Within r²SCAN+rVV10//rev-vdW-DF2, the reaction CH3N(CH)CHCN(CH3)CH3* + O* → CH3N(CH)CHCN(CH2)CH3* + OH* on Co(0001) (remark: not checked against measurements; its magnetic state may differ from rev-vdW-DF2's) is found to have a reaction energy with each species adsorbed separately of 0.03 eV. The etch step (*Si)2SiBr2 + Br(g) → (*Si)SiBr3 + *Si• (Br• breaking the Si-Si back bond; once the site has reacted with 1 HBr) on H-terminated Si(111) with one H per top-layer Si atom (1.15 nm² surface cell) was studied in HSE06-D3(BJ)//r²SCAN+rVV10 with a CCSD(T) cluster correction (remark: not checked against measurements; the path was followed in a higher electronic state; without the halogen atom's spin-orbit coupling), where its reaction energy from the separated reactants to the product equals -0.90 eV. BH2OC(CH3)(CHC(CH3)(O))* → acac* + BH2* on Mo(111) (acac: acetylacetonate) was studied in RPBE//rev-vdW-DF2 (remark: not checked against measurements), where its reaction energy with each species adsorbed separately equals -0.85 eV. Within RPBE//rev-vdW-DF2, formation of cyclo[CH(Si)CHCHCHCH]* and Cl* from cyclo[CH(SiCl)CHCHCHCH]* on the CoSi2(110) facet with Co/Si termination (remark: not checked against measurements) is found to have a reaction energy with each species adsorbed separately of -0.23 eV. Within RPBE//rev-vdW-DF2, the elementary step Al(N(CH3)2)(C2H5)2* ⟶ Al(C2H5)2* + N(CH3)2* on Al/Sc-terminated Al3Sc(111) (remark: this method puts whole depositions too far uphill) is found to have a reaction energy with each species adsorbed separately of 0.01 eV. The etch step *CuF + *F → CuF2(g) (the Cu is an adatom, and takes F from the terrace) on F-covered Cu(111) (4.6 F atoms per nm² on the terrace) (0.88 nm² surface cell) was studied in RPBE//r²SCAN+rVV10 (remark: not checked against measurements), where its surface reaction energy before product desorption equals -0.56 eV. Within optB88-vdW//rev-vdW-DF2, CHC dissociation into CH and atomic C on the Al-terminated (001) surface of θ-CuAl2 (remark: not checked against measurements; the surface itself rearranges) is found to have a reaction energy with each species adsorbed separately of -0.64 eV. the reaction Si2H6* + F* → SiH3SiH2* + HF* on Si-terminated TaSi2(10-12) was studied in r²SCAN+rVV10//rev-vdW-DF2 (remark: not checked against measurements; an adsorbate has partly split), where its reaction energy with each species adsorbed separately equals 0.94 eV. The reaction Zr(NMe2)4 → C8H23N4Zr* + H* (by C-H scission; Zr(NMe2)4 = tetrakis(dimethylamido)zirconium) at a full inhibitor layer of butanethiol (bound by BuSH → C4H9* + S* + ½ H2; 2.7 per nm²), less one molecule per cell, on bare W(110) (1.48 nm² cell) was studied in optB88-vdW//r²SCAN+rVV10 (remark: not checked against measurements; other bonds change too), where its adsorbed-product state energy with respect to the isolated reactants equals -1.76 eV. surface decomposition of CH3CH2CH2C* to CH3CH2CHC* + H* on the Al termination of Al3Ti(110) was studied in rev-vdW-DF2 (remark: not checked against measurements), where its reaction energy with each species adsorbed separately equals 0.26 eV. Within r²SCAN+rVV10//rev-vdW-DF2, CH3NC(CH3)O* dissociation to CH3C(O)NCH2* + H* at the (111) surface of nickel (remark: not checked against measurements) is found to have a reaction energy with each species adsorbed separately of -0.07 eV. Within PBE0-D3(BJ) on r²SCAN+rVV10 geometries, the reaction Si-CH3 + HF → Si-F + CH4 of one molecule with one Si-CH3 bond in Si27C18O45H54 supercell representing low-k OSG (SiCOH) with 2 terminal methyls per 3 Si (a single 1.83 Å bond, picked for its low TS energy, between the attacked Si (bound to 3 O, 1 C) and the leaving C (bound to 3 H, 1 Si, angles to the bond 110°, 111°, 113°)) (remark: the same calculation in r2SCAN+rVV10 missed its lab check on reaction energies; the glass is a bond-switching model) is found to have a reaction energy (relative to the gas-phase molecule and pristine glass, by-product in the gas phase, negative if exothermic) of -1.39 eV. bond scission in MoOCl4* yielding MoOCl3* + Cl* on hexagonal MoSi2(10-11) terminated by Si atoms was studied in rev-vdW-DF2 (remark: this method puts whole depositions too far uphill), where its reaction energy with each species adsorbed separately equals -0.84 eV. the reaction Ru(Me-amd)* → Ru(CH3NC(CH3)NCH2)* + H* on Ru(10-15) (Me-amd: N,N'-dimethylacetamidinate) was studied in rev-vdW-DF2 (remark: this method puts whole depositions too far uphill), where its reaction energy with each species adsorbed separately equals -0.28 eV. The reaction BuSH → SBu* + H* (by S-H scission, opening one of the surface's Si-Ge bonds; BuSH = butanethiol) on (2×1)-reconstructed Si0.5Ge0.5(100) with each dimer atom capped by one H (1.22 nm² supercell) was studied in optB88-vdW//r²SCAN+rVV10 (remark: not checked against measurements; one random arrangement of the alloy), where its adsorbed-product state energy with respect to the isolated reactants equals -0.83 eV. The reaction O-[C5H13O2Si]* + Hf(OtBu)4 → O-Hf(OtBu)3* + [C5H13O2Si]OtBu* (Hf(OtBu)4 = tetrakis(tert-butoxo)hafnium) at a full inhibitor layer of trimethoxy(propyl)silane (bound by Si(nPr)(OMe)3 + H* → SiC5H13O2* + CH4O; 2.5 per nm²) on amorphous HfO2 surface bearing 6.7 OH groups per nm² (1.19 nm² supercell) was studied in rev-vdW-DF2//r²SCAN+rVV10 (remark: not checked against measurements; one patch of a glass that a learned potential made; other bonds change too), where its adsorbed-product state energy with respect to the isolated reactants equals 1.72 eV. The reaction Si-O + CH3OH → Si-OCH3 + H-O of one molecule with one Si-O bond in vitreous SiO2 (one site chosen for a low-lying TS, d(Si–O) = 1.64 Å, ∠Si–O–Si = 128°, 4 O on the attacked Si, 2 Si on the leaving O) was studied in r²SCAN on r²SCAN+rVV10 geometries (remark: the same calculation in r2SCAN+rVV10 missed its lab check on reaction energies; a learned potential made the glass), where its energy of the product minus that of the free molecule plus the empty glass equals -0.40 eV. breakdown of CHNC(CH3)NC already adsorbed on iridium (111) into CH3CNCH* and CN* was studied in rev-vdW-DF2 (remark: not checked against measurements), where its reaction energy with each species adsorbed separately equals 1.20 eV. the reaction Ti(CH3CH(CH2)CH3)Br3* + H* → TiBr3* + CH3CH(CH3)CH3* on Al-terminated γ-TiAl(110) was studied in r²SCAN+rVV10//rev-vdW-DF2 (remark: this method puts whole depositions too far uphill; the energy of spin polarization is rev-vdW-DF2's; the slab's lower magnetic state isn't used), where its reaction energy with each species adsorbed separately equals 0.08 eV. Hf(NH2)Cl3(ad) → Hf(HCl)(NH)Cl2(ad) on HfN(100) (Hf/N-terminated) was studied in RPBE//rev-vdW-DF2 (remark: this method puts whole depositions too far uphill; the program warned about an electronic state), where its reaction energy with each species adsorbed separately equals 2.84 eV. Within r²SCAN+rVV10//rev-vdW-DF2, the reaction hfac* + O* → CF3C(O)CC(CF3)O* + OH* on Rh(211) (hfac: hexafluoroacetylacetonate) (remark: not checked against measurements; the slab's lower magnetic state isn't used) is found to have a reaction energy with each species adsorbed separately of 0.08 eV. Within rev-vdW-DF2, SiClI_ad → SiCl_ad + I_ad on δ-Ni2Si (100) (Ni-terminated, axes b < a < c) (remark: not checked against measurements; an adsorbate has partly split) is found to have a reaction energy with each species adsorbed separately of -0.24 eV. Within r²SCAN+rVV10//rev-vdW-DF2, the reaction Ta(N(CH3)2)2* → Ta(N(CH3)2)* + N(CH3)2* on N-terminated ε-TaN(10-11) (remark: this method puts whole depositions too far uphill) is found to have a reaction energy with each species adsorbed separately of 0.20 eV. Within r²SCAN+rVV10, the reaction Al-O + CH3OH → Al-OCH3 + H-O of one molecule with one Al-O bond in vitreous Al2O3 (one bond selected for low ETS, r = 1.73 Å, CN(attacked Al) = 4 O, CN(leaving O) = 3 Al, θ(Al–O–Al) = 127° and 134° relative to the bond) (remark: this method missed its lab check on reaction energies; a learned potential made the glass; other bonds change too; the search is unsure in glasses with a metal; the attacked bond doesn't fully break; includes a lasting rearrangement of the glass) is found to have an energy of the product minus that of the free molecule plus the empty glass of 0.66 eV.